Formula  Space group  Method  E_form [eV per atom]
ordered Hf0.5Zr0.5C  P4/mmm  DFT-PBE  -0.95